First-principles data

Compound; Functional; Remark; Result
aluminum–CH3CH(CH2)CH3 fragment on the Al/Rh-terminated RhAl(110) surface; rev-vdW-DF2; -; "net charge of the adsorbed species by Bader analysis 1.05 e; ΔΦ (after minus before adsorption) at one adsorbate per 1.01 nm² -0.45 eV; highest harmonic wavenumber of the adsorbate 3001 cm^-1"
SiHBr3* → SiBr3* + H* on the Si-terminated (10-11) surface of hexagonal MoSi2; r²SCAN+rVV10//rev-vdW-DF2; "the same calculation in rev-vdW-DF2 missed its lab check; DFT didn't follow the whole path"; "barrier height from the adsorbed reactant to the transition state 0.29 eV; ETS − E(gas-phase reactant) -0.24 eV"